HSE12s gives the (001) surface of Pd2In (space group Pnma) (12.4 Å film) a density of states within about 0.2 eV of the Fermi level of 0.249 states/eV per atom.

HSE06 predicts that neutral Fe on the vanadium site (site 1 of 2) in orthorhombic GaFeV₂ (space group #40) (32-atom cell, from the pure elements) (remark: doubtful: it includes the strain energy of another functional's geometry) has a formation energy of 1.96 eV.

HSE06 predicts that hexagonal Rh₆LaSi₃Sb (space group #187) has a density of states within about 0.4 eV of the Fermi level of 0.291 states/eV per atom.

PBEsol+SOC predicts that a Ga-for-Zn substitution (4-fold site) in orthorhombic TiZn₂O₄ (space group #74) (1 in 8) (remark: doubtful) has a net spin moment of the cell of 0.249 μB, a largest spin moment on one atom of 0.069 μB and a largest orbital moment on one atom, in size of 0.001 μB.

PBEsol gives CoPd (space group P-6m2) a volume of 12.7 Å³ per atom.

rev-vdW-DF2 predicts that the (112̄0) face of hexagonal SnCu₂Sr (space group #194) (8.8 Å film) has a density of states within about 0.2 eV of the Fermi level of 0.505 states/eV per atom.

r2SCAN predicts that rhombohedral Ga₂RuSc₄Mg (space group #166) has a density of states within about 0.4 eV of the Fermi level of 0.425 states/eV per atom.

HSE06 gives monoclinic ordered Mg₀.₂₅Hg₀.₂₅Zn₀.₃₇₅Cd₀.₁₂₅S (space group #6) a computed band gap of 2.01 eV.

optB88-vdW gives the (112̄0) face of rhombohedral ZrKTe₂ (space group #160) (4.1 Å film) (remark: doubtful: the cell's symmetry or starting geometry may have kept it from a lower structure) a density of states within about 0.2 eV of the Fermi level of 1.018 states/eV per atom.

DD-RSH-CAM predicts that MgGaAlO4 (space group Cm) has a computed widest gap near the Fermi level of 7.419 eV and a computed gap between filled and empty levels of 7.419 eV.

r2SCAN predicts that a neutral In vacancy in InAl4P4As (space group R3m) (40-atom cell) has a mean outward shift of the defect site's first shell of neighbours of -0.174 Å and a largest shift of a host atom of 0.273 Å.

PBEsol predicts that the (001) face of orthorhombic PtCo₅Mn₆ (space group #71) (12.1 Å film) has a surface energy of 2.80 J/m².

HSE06+D3(BJ) predicts that orthorhombic ordered NbMo₀.₅W₀.₅Se₄ (space group #25) has a density of states within about 0.4 eV of the Fermi level of 0.344 states/eV per atom and an energy of mixing from NbMoSe4 and NbWSe4 in the Pmma structure of -0.049 meV/atom.

r2SCAN gives a neutral Ti vacancy in tetragonal Ti₂ZrN₃ (space group #139) (30-atom cell) a density of states within about 0.4 eV of the Fermi level of 0.273 states/eV per atom.

r2SCAN gives tetragonal AlRh₂W (space group #123) a computed band gap of 0.00 eV.

r2SCAN gives the (101) surface of BaTiPt (space group P4/nmm) (11.6 Å film) a surface energy of 1.00 J/m².

optPBE-vdW gives Ru2IrCo4 (space group R3m) (remark: doubtful: it includes the strain energy of another functional's geometry) a formation energy of 0.16 eV per atom.

r2SCAN gives tetragonal ZnCu₃Au₁₂ (space group #123) a lattice constant a of 4.009 Å and a lattice constant c of 16.19 Å.

HSE06 predicts that neutral vanadium on the Ge site (site 1 of 2) in orthorhombic RuV₁₂Ge₃ (space group #47) (32-atom cell, from the pure elements) (remark: doubtful: it includes the strain energy of another functional's geometry) has a formation energy of 1.59 eV.

r2SCAN gives monoclinic GaInNAs (space group #8) a lattice constant a of 13.83 Å, a lattice constant b of 3.733 Å and a lattice constant c of 6.545 Å.

HSE06 gives a Hg-for-Cd substitution in zinc-blende CdSe (1 in 16) a computed widest gap near the Fermi level of 1.387 eV and a computed gap between filled and empty levels of 1.387 eV. As measured, undoped CdSe (zincblende, F-43m) has a band gap of 1.7 eV (300 K).

HSE06 predicts that a neutral Cu vacancy in CaCu4In8 (space group C2/m) (26-atom cell) has a density of states within about 0.4 eV of the Fermi level of 0.292 states/eV per atom.

r2SCAN+SOC gives a Ta-for-Y substitution (16-fold site) in monoclinic Zn₂Cu₇Y₃ (space group #12) (1 in 9) a density of states within about 0.4 eV of the Fermi level of 0.584 states/eV per atom.

r2SCAN gives the (100) face of orthorhombic CoMo₂B₂ (space group #71) (11.0 Å film) a work function of 4.43 eV.